First-principles data

optB88-vdW//rev-vdW-DF2 run on the reaction Ir(EtCp)(cod)* → Ir(cyclo[C(CHCH3)CHCHCHCH])(cod)* + H* on Ir(211) precovered with 7.7 O per nm², 1.82 nm² cell, cod: 1,5-cyclooctadiene (remark: the same calculation in rev-vdW-DF2 missed its lab check on clean surfaces' barriers; any barrier to entering the layer is left out) finished: transition-state energy relative to the gas-phase reactant = -1.31 eV
RPBE//rev-vdW-DF2 run on MoOCl3* dissociation to MoCl3* + O* on O/Mo(110) with an initial coverage of 10.7 O atoms/nm², lateral cell area: 1.12 nm² (remark: the layer has a lower arrangement that the search missed; the barrier may be far too high, as the path may not begin at the reactant's lowest pose; the layer rearranges into a higher form than its reference, and a lower one may exist; only an estimate, as no saddle converged) finished: transition-state energy relative to the gas-phase reactant = 1.16 eV, transition-state energy relative to that on the clean surface, both referenced to the gas phase = 3.88 eV
rev-vdW-DF2 run on CH3CH(CH3)OH* → CH3CH(CH3)O* + H* on Ru(0001) with 1.9 nm⁻² of preadsorbed 1,3-cyclohexadiene, 1.59 nm² cell, chd: 1,3-cyclohexadiene (remark: this method missed its lab check on clean surfaces' barriers; any barrier to entering the layer is left out) finished: transition-state energy relative to the gas-phase reactant = -0.29 eV